Calculated properties

A Ga atom (bonded to 4 O; 2.98 Å from the defect) at interstitial H (charge -1; as a hydroxyl; nearest metals Zn at 2.5 Å, Ga at 2.6 Å, Ga at 2.6 Å, Zn at 2.7 Å and In at 3.0 Å) in amorphous InGaZnO4 (a-InGaZnO4) was studied in DFT (r2SCAN) (remark: such values missed their lab check; a learned potential made the glass; it may ionize in a larger cell; metals trap two of the electrons, and in HSE06 such forms are almost never as stable as charge +1; includes a lasting rearrangement of the glass), where its ⁷¹Ga quadrupole coupling constant (C_Q) equals 18.8 MHz and its EFG asymmetry parameter η equals 0.44.
Within HSE06 on r2SCAN geometries, a Ga atom (bonded to 4 O; 3.07 Å from the defect) at interstitial H (charge -1; as H on metal; nearest metals Ga at 1.5 Å, Ga at 3.0 Å, Ga at 3.1 Å, Ga at 3.1 Å and Ga at 3.2 Å) in amorphous Ga2O3 (a-Ga2O3) (remark: such values missed their lab check; a learned potential made the glass; usually not the lowest form at this charge) is found to have a ⁷¹Ga quadrupole coupling constant (C_Q) of 12.5 MHz.